Calculated properties

[DFT-HSE06] Cr7Mn16AgO32 (space group P-1) (remark: the magnetic order is undecided): total magnetic moment per atom = 0.05 μB per atom